First-principles data

Calculations on interstitial-type O defect near the boundary of non-crystalline Al₂O₃ on non-crystalline InGaZn₄O₇ (5.4 Å into the amorphous Al2O3 from interface 2, bonded to 1 O at charge +2, bonded to 4 Al at charge -2) with HSE06 (remark: one site in one model; the glass itself may hold the carrier; the defect moves or rebonds away from this site; not converged with the cell's size; its depth differs with its charge; this method missed its lab check) yield a trap energy E_T − E_V for the 0/-2 transition, with respect to the a-InGaZn₄O₇ valence band of 1.96 eV, an E_C − E_t (0/-2, a-InGaZn₄O₇) of 0.51 eV, a trap energy E_T − E_V for the 0/-2 transition, with respect to the a-Al₂O₃ valence band of 1.76 eV and an E_C − E_t (0/-2, a-Al₂O₃) of 3.68 eV.